Simulation summary

compound; case; functional; result
gaseous PCl2Br⁻; doublet, anion of: bromodichlorophosphine; ωB97X-D3(BJ); "shortest centre–ligand P–Cl bond distance 2.062 angstrom; longest centre–ligand distance r_max(P–Cl) 2.269 angstrom; interatomic distance d(P-Br) 2.623 angstrom; minimum Br-P-Cl angle 91 deg; largest ∠Br–P–Cl 169 deg; Cl–P–Cl valence angle 93 deg"
gaseous PCl2(OSiMe3)⁻; doublet, anion of: dichloro(trimethylsiloxy)phosphine; ωB97X-D3(BJ); "shortest centre–ligand P–Cl bond distance 2.396 angstrom; longest centre–ligand distance r_max(P–Cl) 2.418 angstrom; interatomic distance d(P-O) 1.615 angstrom; Cl–P–Cl valence angle 162 deg; minimum Cl-P-O angle 90 deg; largest ∠Cl–P–O 91 deg"